DFT results

- Ba3ScAlBi4 (Cm, #8): DFT-PBEsol excess enthalpy over a mechanical mixture of C2/m Ba3Sc2Bi4 and C2/m Ba3Al2Bi4 -19.05 meV/atom
- Ru4Ir4Ni (I4/mmm): MACE-MPA-0 (machine-learned potential) V/N 14.0 Å3/atom
- Pt2PdNi6 (P42/mnm, #136): PET-OMat-S (machine-learned potential) (remark: without LO-TO splitting) highest optical phonon frequency at Γ 247 cm-1
- Sn2AsTe (R3m), Al substituting for As, 1 in 7: DFT-PBEsol near-Fermi-level density of states (DOS, window half-width ≈ 0.4 eV) 0.392 states/eV per atom
- Ca5SbP2 (I4/mcm), neutral Ca interstitial, 32-atom cell, from the pure elements: r²SCAN+D3(BJ) (remark: doubtful: it includes the strain energy of another functional's geometry) formation enthalpy 2.18 eV
- thenardite-type cadmium orthosilicate, (001) slab, film 11.8 angstroms in thickness: r²SCAN+D3(BJ)-ATM ionisation energy 6.97 eV
- ZnV2O6 (zinc metavanadate) (Amm2, #38), (110) slab, film 5.6 angstroms in thickness: DFT-PBEsol avg. NN distance r_NN 1.705 angstrom, distance between the top and bottom atomic planes of the slab 4.477 angstrom, smallest interatomic separation 1.573 angstrom
- Hf2ZrTiN4 (P3m1, #156): DFT-PBEsol (remark: without LO-TO splitting) highest optical phonon frequency at Γ 669 cm-1
- NaMg2AlS4 (I-42m): DFT-PBEsol average electron effective mass 0.27 m0
- Pd8AuSn2 (Immm), (001) surface, 12.0 Å film: DFT-HSE06 work function Φ 4.77 eV
- Ba2SnTe3 (P-3m1): DFT-PBEsol theoretical largest E_g near the Fermi energy 1.338 eV, theoretical energy separation between the highest filled and lowest empty states 1.338 eV
- CaPd2In7 (I4/mmm, #139), (100) slab, film 6.9 angstroms in thickness: DFT-r2SCAN near-Fermi-level density of states (DOS, window half-width ≈ 0.2 eV) 0.574 states/eV per atom
- SrCa2N2 (P-3m1, #164), (11-20) slab, film 5.9 angstroms in thickness: DFT-HSE06 theoretical E_g (direct) 1.191 eV
- Rh4Cu2B3 (Amm2, #38), neutral B_Rh (site 3 of 4), 36-atom simulation cell, with respect to the elemental phases: DFT-HSE06 (remark: doubtful: it includes the strain energy of another functional's geometry) formation enthalpy 4.13 eV
- Mg2BrI3 (Pm, #6), ultrathin sheet, 2-layer stack: HSEsol (remark: doubtful) average electron effective mass 0.40 m0
- Sc2Mn2Fe3CoC2 (Fmmm, #69): DFT-PBEsol compression modulus 203 GPa
- Ca2N (dicalcium nitride), thin (11-20)-oriented layer, ~7 Å thick, outermost Ca replaced by Ba: DFT (LDA) theoretical E_gap 0.00 eV
- Ti2AlC (R3m, #160): DFT (LDA) near-Fermi-level density of states (DOS, window half-width ≈ 0.4 eV) 0.450 states/eV per atom
- TiMo8 (I4/mmm, #139), neutral H_i, 27-atom host supercell: HISS near-Fermi-level density of states (DOS, window half-width ≈ 0.4 eV) 0.363 states/eV per atom
- SrCaAg2, (110) film, about 11 Å thick, with Y for the outermost Ca: DFT-PBEsol work function Φ 2.84 eV
- TlCu2InCl6 (R-3, #148), Al_In, site fraction 1/4: DFT-PBEsol theoretical largest E_g near the Fermi energy 1.266 eV, theoretical energy separation between the highest filled and lowest empty states 1.266 eV
- Cs2CdPb (Cmcm, #63), K_Cs, 12.5% K substitution: DFT-HSE06 theoretical largest E_g near the Fermi energy 0.540 eV, theoretical energy separation between the highest filled and lowest empty states 0.540 eV
- TaCu2Zn3 (P4/mmm, #123), (110) slab, film 6.0 angstroms in thickness: DFT-PBEsol near-Fermi-level density of states (DOS, window half-width ≈ 0.2 eV) 0.572 states/eV per atom
- BeAg2SiTe4 (I-4, #82): WC harmonic average of the effective mass of holes over crystal directions 0.218 m0